Computed values

HfZnH<sub>6</sub> (space group R-3m, rhombohedral) (at a pressure of 20 GPa) was studied in PBE, where its D(E) averaged from about 0.2 eV below to about 0.2 eV above E<sub>F</sub> equals 0.061 states/eV per atom.

Within LDA, MnBi (space group P63/mmc) (-0.75% biaxial strain in the (11-20) plane) is found to have an average volume per atom of 20.2 Å^3/atom.

TiZrGe<sub>2</sub>Si<sub>2</sub> (space group P2, monoclinic) (biaxially strained by -0.5% in the (001) plane) was studied in r²SCAN, where its D(E) averaged from about 0.4 eV below to about 0.4 eV above E<sub>F</sub> equals 0.341 states/eV per atom, its ΔE vs. the undeformed cell equals 0.818 meV/atom and its mean in-plane stress σ<sub>∥</sub> (positive = tensile) equals -1.395 GPa.

Sr2CrAl3O8 (space group P21) was studied in PBE+U, where its average volume per atom equals 14.3 Å^3/atom.